| crystal | case | theory | remark | result |
|---|---|---|---|---|
| a-InGaZnO (In:Ga:Zn = 1:1:2) | O atom (bonded to 2 In and 2 Zn; 3.13 Å from the defect) at interstitial H (charge -1; as H on metal; nearest metals Zn at 1.8 Å, Zn at 1.8 Å, Zn at 2.5 Å, Zn at 2.7 Å and In at 3.0 Å) | r2SCAN meta-GGA | such values missed their lab check; a learned potential made the glass; usually not the lowest form at this charge | C_Q (e²qQ/h) of ¹⁷O 1.91 MHz; asymmetry ηQ of the quadrupole coupling tensor 0.35 |
| a-InGaZnO (In:Ga:Zn = 4:1:1) | O atom (bonded to 3 In; 3.03 Å from the defect) at an O vacancy (charge +2; the missing O was bonded to 3 In and 1 Ga; nearest metals Ga at 2.3 Å, In at 2.6 Å, In at 2.6 Å, In at 2.6 Å and Zn at 2.7 Å) | LAK on r²SCAN geometries | such values missed their lab check; a learned potential made the glass | C_Q (e²qQ/h) of ¹⁷O 4.46 MHz |
| a-InGaZnO (In:Ga:Zn = 3:2:1) | O atom (bonded to 1 In and 2 Ga; 3.03 Å from the defect) at an O vacancy holding two H (charge +2; as one H on metal and a hydroxyl; the missing O was bonded to 1 In, 1 Ga and 1 Zn; nearest metals Zn at 1.9 Å, Ga at 1.9 Å, In at 2.3 Å, Ga at 3.3 Å and In at 3.7 Å) | HSE06 on r²SCAN geometries | such values missed their lab check; a learned potential made the glass | C_Q (e²qQ/h) of ¹⁷O 4.62 MHz |
| InGaZnO4 quenched into the amorphous state at 3 K ps⁻¹ | O atom (bonded to 3 In and 1 Ga; 3.21 Å from the defect) at an O vacancy (charge +2; the missing O was bonded to 2 In and 1 Ga; nearest metals In at 2.0 Å, Ga at 2.1 Å, Ga at 2.5 Å, In at 2.7 Å and Ga at 3.3 Å) | HSE06 on r²SCAN geometries | such values missed their lab check; a learned potential made the glass; the sign means little, as η is near 1 | C_Q (e²qQ/h) of ¹⁷O -1.76 MHz |
| a-InGaZnO (In:Ga:Zn = 2:3:1) | O atom (bonded to 2 In and 1 Zn at 1.95 to 2.08 Å), melt-quench model no. 4, without defects | LAK on r²SCAN geometries | such values missed their lab check; a learned potential made the glass | C_Q (e²qQ/h) of ¹⁷O 3.17 MHz |
| a-InGaZnO (In:Ga:Zn = 2:1:3) | O atom (bonded to 1 In, 1 Ga and 2 Zn; 3.90 Å from the defect) at interstitial H (charge +1; as a hydroxyl; nearest metals Zn at 2.6 Å, Ga at 2.8 Å, In at 2.8 Å, In at 2.8 Å and Ga at 2.9 Å) | HSE06 on r²SCAN geometries | such values missed their lab check; a learned potential made the glass; includes a lasting rearrangement of the glass | C_Q (e²qQ/h) of ¹⁷O 1.91 MHz |
| a-InGaZnO (In:Ga:Zn = 3:1:1) | O atom (bonded to 3 In and 1 Zn; 3.37 Å from the defect) at an O vacancy (charge +2; the missing O was bonded to 3 In and 1 Zn; nearest metals In at 2.2 Å, In at 2.4 Å, Zn at 2.7 Å, In at 2.7 Å and Zn at 2.9 Å) | r2SCAN meta-GGA | such values missed their lab check; a learned potential made the glass | C_Q (e²qQ/h) of ¹⁷O 1.63 MHz; asymmetry ηQ of the quadrupole coupling tensor 0.77 |
| amorphous Ga-Zn mixed oxide with a molar Ga-to-Zn ratio of 1:1 | O atom (bonded to 2 Ga and 1 Zn; 3.60 Å from the defect) at an O vacancy with one H 3.9 Å away (charge -1; as H on metal; the missing O was bonded to 3 Ga; the metals nearest to the vacant site are Ga at 1.3 Å, Ga at 1.5 Å, Zn at 1.8 Å, Zn at 3.2 Å and Zn at 3.3 Å) | r2SCAN meta-GGA | such values missed their lab check; a learned potential made the glass; metals trap two of the electrons | C_Q (e²qQ/h) of ¹⁷O 5.50 MHz; asymmetry ηQ of the quadrupole coupling tensor 0.70 |
| amorphous Ga-Zn mixed oxide with a molar Ga-to-Zn ratio of 5:1 | O atom (bonded to 3 Ga; 2.73 Å from the defect) (the lower in coupling of 2 such) at an O vacancy with one H 2.9 Å away (charge -1; as H on metal; the missing O was bonded to 3 Ga; the metals nearest to the vacant site are Ga at 1.5 Å, Ga at 1.6 Å, Ga at 2.1 Å, Ga at 3.1 Å and Ga at 3.5 Å) | LAK on r²SCAN geometries | such values missed their lab check; a learned potential made the glass; metals trap two of the electrons | C_Q (e²qQ/h) of ¹⁷O 4.87 MHz |
| amorphous In-Ga mixed oxide with a molar In-to-Ga ratio of 3:1 | O atom (bonded to 3 In; 2.54 Å from the defect) at an O vacancy (charge +2; the missing O was bonded to 2 In and 2 Ga; nearest metals Ga at 2.3 Å, In at 2.3 Å, Ga at 2.4 Å, In at 2.6 Å and Ga at 3.4 Å) | LAK on r²SCAN geometries | such values missed their lab check; a learned potential made the glass; includes a lasting rearrangement of the glass | C_Q (e²qQ/h) of ¹⁷O 4.26 MHz |
| amorphous In-Zn mixed oxide with a molar In-to-Zn ratio of 1:5 | O atom (neighbours Zn at 1.89 Å (which has 4 O), Zn at 1.95 Å (4 O), Zn at 1.97 Å (4 O), Zn at 2.07 Å (4 O); 3.86 Å from the defect) at an O vacancy (charge 0; the missing O was bonded to 2 In and 2 Zn; nearest metals In at 1.5 Å, Zn at 2.0 Å, In at 2.5 Å, Zn at 2.5 Å and Zn at 3.3 Å) | HSE06 on r²SCAN geometries | such values missed their lab check; a learned potential made the glass; includes a lasting rearrangement of the glass | C_Q (e²qQ/h) of ¹⁷O 1.42 MHz; asymmetry ηQ of the quadrupole coupling tensor 0.73 |
| amorphous In-Ga oxide (In:Ga = 1:1) | O atom (bonded to 4 In at 2.07 to 2.38 Å), defect-free, quenched sample 5 | r²SCAN with semicore states | such values missed their lab check; a learned potential made the glass | C_Q (e²qQ/h) of ¹⁷O -2.14 MHz |